First-principles data

| Compound | Space group | System | Method | Remark | Result |
|---|---|---|---|---|---|
| ordered Ge0.25Si0.75 | P-4m2, no. 115 | -1.5% (001) biaxial strain | PBEsol | - | energy relative to the unstrained cell 4.828 meV/atom; mean in-plane stress, positive in tension -2.514 GPa |
| pyrochlore La2Ti2O7 | Fd-3m | +1% biaxial strain in the (110) plane | r²SCAN | - | energy relative to the unstrained cell 2.512 meV/atom; mean in-plane stress, positive in tension 3.364 GPa |
| SnPbSeTe | P4/mmm | +3% uniaxial strain along [001] | PET-OMAD-S (machine-learned potential) | - | energy relative to the unstrained cell 8.983 meV/atom; uniaxial stress, positive in tension 3.020 GPa |
| fluorite-type PtAl2 | Fm-3m, no. 225 | +1% (001) biaxial strain | MEAM (force field) | - | energy relative to the unstrained cell -1.909 meV/atom; mean in-plane stress, positive in tension -1.175 GPa |
| AlInGa2Sb4 | Pm | +1.6% biaxial strain in the (001) plane, other dimensions held | PBE | - | energy relative to the unstrained cell 4.763 meV/atom |
| Zr4CAs4 | I4/mmm, no. 139 | (001)-plane biaxial strain: +4.5%, cell clamped out of plane | PET-MAD-S 1.6 (machine-learned potential) | - | energy relative to the unstrained cell 63.50 meV/atom; mean in-plane stress, positive in tension 7.929 GPa |
| ZrSi3O8 | C2, no. 5 | strained +4.5% in shear between [010] and [100] | PET-OMat-S (machine-learned potential) | - | energy relative to the unstrained cell 3.237 meV/atom; shear stress 1.195 GPa |
| Zr2P2ClBr | - | sheet, +2% biaxial strain in its plane | AM05 | - | energy relative to the unstrained cell 3.432 meV/atom; mean in-plane stress, positive in tension 1.262 N/m |
| ordered Hf0.8Zr0.2Se2 | - | 2D sheet, biaxial in-plane strain ε = +4.8% | r²SCAN | - | energy relative to the unstrained cell 47.76 meV/atom; mean in-plane stress, positive in tension 3.545 N/m |
| Ba2SrTi3O9 | Cmmm, no. 65 | +0.5% (001) biaxial strain | PBEsol | - | energy relative to the unstrained cell 0.616 meV/atom; mean in-plane stress, positive in tension 1.772 GPa |
| TiTaRu2 | P4/mmm, no. 123 | uniaxial [001] strain of +1% | PET-OMat-S (machine-learned potential) | - | energy relative to the unstrained cell 0.630 meV/atom; uniaxial stress, positive in tension 1.423 GPa |
| Cs2CuScCl6 | P-3m1, no. 164 | -1.5% (11-20) biaxial strain | SevenNet-l3i5 (machine-learned potential) | - | energy relative to the unstrained cell 0.110 meV/atom; mean in-plane stress, positive in tension -0.542 GPa |
| V3Se4 | C2/m, no. 12 | +2% (001) biaxial strain | PET-OMat-S (machine-learned potential) | - | energy relative to the unstrained cell 5.044 meV/atom; mean in-plane stress, positive in tension 2.147 GPa |
| SnGeO4 | Pmn21 | +3.38% shear strain between [001] and [100] | PBE | - | energy relative to the unstrained cell 3.646 meV/atom; shear stress 3.078 GPa |
| WO3 | Pm-3m, no. 221 | +2% (001) biaxial strain | PBE | - | energy relative to the unstrained cell 20.88 meV/atom; mean in-plane stress, positive in tension 11.42 GPa |
| Fe6PdNi | P4/mmm, no. 123 | -4.5% (001) biaxial strain | EAM (force field) | doubtful: it relaxed to a cell whose proportions differ from the given one's by over 8% | energy relative to the unstrained cell 20.99 meV/atom; mean in-plane stress, positive in tension -5.341 GPa |